DFT results

formula & space group & case & theory & remark & defect formation energy ΔH$_D$,q (q = -1, E$_F$ = E$_V$) [eV] & defect formation energy ΔH$_D$,q (q = -2, E$_F$ = E$_V$) [eV] \\
\hline
GaIn$_2$Cu$_3$Se$_6$ & C2, monoclinic & copper-on-indium antisite, under growth conditions most conducive to the defect, on the 2a site at (0, 0.5, 0) & r2SCAN with HSE06 band edges & further charges may be stable & 1.36 & 1.80 \\